[WC] B3 beryllium selenide: calculated band gap Eg = 2.46 eV [experiment: band gap = 4.3 eV (adamantine, 300 K)]